Calculations on Co8Ti (I4/mmm, #139) (-2.4% strain along [001], no Poisson relaxation) with PBEsol yield a total magnetic moment per atom of 1.12 Bohr magnetons per atom.